Simulation summary

Task: estimate the r²SCAN result for the (0001) facet of NiHf5Sb3 (P6_3/mcm) (ISPIN = 1).
Answer: E_surf 1.5 J/m2

Q: What does r²SCAN give for Ba3PO2N2H (C2/c)?
A: The ΔE_f is -1.8 eV per atom.

Q: What does r²SCAN give for Be5MnHf3 (P-62m)?
A: The bulk modulus B is 120 GPa.

Q: What does r²SCAN+rVV10 give for PtGeSe (Pca2_1)?
A: The net magnetic moment μ is 0.0 μB per atom.

Task: estimate the r²SCAN result for ZnV2TiC2 (P6_3/mmc).
Answer: ΔE_f -0.6 eV per atom

Q: What does r²SCAN give for Sn3Ag4YTe8 (R-3m)?
A: The bulk modulus B is 53 GPa.

Task: estimate the the study of adsorption in HSE06 (starting from r²SCAN's structures) result for the (0001) facet of TiZrScAgTe6 (P312).
Answer: H adsorption energy (HSE06) 1.10 eV, HSE06 adsorption energy of CO -0.61 eV and ΔE_ads(H) − ΔE_ads(CO) (HSE06) 1.71 eV

Q: What does r²SCAN give for HgPd5 (Cm)?
A: The ΔE_f is -0.1 eV per atom.